- ordered Sr$_{0.5}$Ca$_{0.5}$F$_{2}$ [R$\bar{3}$m, #166], F vacancy (V$_{\mathrm{F}}$), 6c site (0, 0, 0.13): r²SCAN with HSE06 band edges donor level (1+/0) above E$_{v}$ 7.52 eV, donor level (1+/0) below E$_{c}$ 1.52 eV, acceptor level (0/1−) above E$_{v}$ 8.48 eV, acceptor level (0/1−) below E$_{c}$ 0.56 eV
- SnZnCu$_{2}$Se$_{3}$S [P1, #1], Zn vacancy (V$_{\mathrm{Zn}}$), under the most favorable growth conditions for the defect: r²SCAN with HSE06 band edges formation energy for E$_{F}$ in the middle of the band gap 1.05 eV
- hexagonal lanthana, complex formed by a Ge substitutional on La and a Hf substitutional on La (Ge$_{\mathrm{La}}$–Hf$_{\mathrm{La}}$): PBE0 (remark: the host may rearrange around Ge_La–Hf_La(0); the host may rearrange around Ge_La–Hf_La(-2)) transition level (0/2−) above E$_{v}$ 4.75 eV
- Tb$_{2}$Ni$_{2}$Sn intermetallic [P4/mbm, #127], (110) slab, top layer a half layer of Sn, then Tb: DFT (r2SCAN) work function Φ 3.90 eV
- calcium platinum tin oxide Ca$_{2}$PtSnO$_{6}$ [P2$_{1}$/c, #14], O vacancy (V$_{\mathrm{O}}$), atomic position 4e: 0.14, 0.2, 0.45: r²SCAN with HSE06 band edges 0–0 transition energy for electron capture starting from charge state +1 1.64 eV, lattice reorganization energy λ (e⁻ capture, initial q = +1) 0.70 eV, ⟨ħω⟩ (e⁻ capture, initial q = +1) 43 meV, HR factor S, lower limit (e⁻ capture, charge state +1) 16.4, classical energy barrier to non-radiative electron capture by the defect in charge state +1 0.31 eV, emission peak energy for radiative electron capture in charge state +1 0.94 eV
- WOF$_{4}$ (tungsten oxide tetrafluoride) [I4, #79], antisite F on the O sublattice (F$_{\mathrm{O}}$), under the most favorable growth conditions for the defect: r²SCAN+rVV10 with HSE06 band edges (remark: further charges may be stable; Its formation energy is below zero at every Fermi level, so either the crystal takes up this defect in bulk, or a competing phase that would limit it isn't listed) formation energy (charge +1, Fermi level at VBM) -4.00 eV, formation energy (charge 0, Fermi level at VBM) -0.54 eV
- yttrium niobium sulfide YNb$_{3}$S$_{6}$ [P6$_{3}$/mcm, #193], (10$\bar{1}$1) slab, top layer S, then S, Nb and S, from the bulk band edges: DFT (r2SCAN) electron affinity 4.14 eV
- titanium copper oxide Ti$_{3}$Cu$_{3}$O [Fd$\bar{3}$m, #227], neutral Ti vacancy (V$_{\mathrm{Ti}}$), in the titanium-rich limit: DFT (r2SCAN) E$_{f}$ 2.00 eV
- tetragonal silver tantalate(100) slab, top layer O, then AgTaO, from the bulk band edges: hybrid DFT (HSE06) IP 7.19 eV
- yttrium bismuth vanadium oxide YBiV$_{2}$O$_{8}$ [I$\bar{4}$m2, #119], neutral vanadium vacancy (Vac$_{\mathrm{V}}$), V-rich growth, Wyckoff site 2b at x = 0, y = 0, z = 0.5: DFT (r2SCAN) E$_{f}$ 12.31 eV
- zinc zirconium niobium oxide ZnZrNb$_{2}$O$_{8}$ [P2, #3], O vacancy (V$_{\mathrm{O}}$), atomic position 2e: 0.28, 0.8, 0.81: r²SCAN with HSE06 band edges (remark: further charges may be stable) full width at half maximum of the emission band at room temperature for hole capture at charge +1 0.66 eV
- CaAl2Si2-type Mg$_{2}$BaAs$_{2}$, As vacancy (V$_{\mathrm{As}}$): DD-RSH-CAM (remark: further charges may be stable) triple donor level (3+/2+) above E$_{v}$ 0.15 eV, triple donor level (3+/2+) below E$_{c}$ 1.68 eV, double donor level (2+/1+) above E$_{v}$ 0.59 eV, double donor level (2+/1+) below E$_{c}$ 1.23 eV, donor level (1+/0) above E$_{v}$ 1.80 eV, donor level (1+/0) below E$_{c}$ 0.03 eV
- wurtzite GaN [P63mc], Ti on Ga's site: r²SCAN with HSE06 band edges (remark: further charges may be stable) full width at half maximum of the emission band at room temperature for hole capture at charge 0 0.52 eV
- ordered CdSe$_{0.5}$S$_{0.5}$ [P3m1, #156], Li substitutional on Cd (Li$_{\mathrm{Cd}}$), lattice site 1a (0 0 0), growth environment most favourable for its incorporation: r²SCAN+rVV10 with HSE06 band edges formation energy (charge +1, Fermi level at VBM) 1.32 eV, formation energy (charge 0, Fermi level at VBM) 1.12 eV, formation energy (charge -1, Fermi level at VBM) 1.24 eV
- GeAs$_{4}$Te$_{7}$(0001) slab [P$\bar{3}$m1, #164], top layer Te, then As, Te and As, from the bulk band edges: hybrid DFT (HSE06) electron affinity 4.27 eV
- Cu$_{2}$ZnGeTe$_{3.75}$S$_{0.25}$ [I$\bar{4}$, #82], random-alloy phase: r²SCAN+rVV10 ΔE$_{mix}$ 9.3 meV/atom, Ω (regular solution model) 0.316 eV per shared site, density 5.96 g/cm^3, (V − V$_{Vegard}$)/V$_{Vegard}$ 0.0 %